(0001)-oriented β-Si3N4 with surface concentrations of 6.0 × 10¹⁴ NH2/cm² and 6.0 × 10¹⁴ NH/cm², surface N atom (bonded to 2 H and Si, and to B of the adsorbate; donating 2 H bonds to N; 0.1 Å below the adsorbate-free surface's top heavy atom) beside intact adsorbed BCl3, coverage 0.67 per nm² by r2SCAN on r2SCAN+rVV10 geometries -> N Bader charge (ground state) -1.76 e, Bader charge of N with the core hole (hole charge included) -1.54 e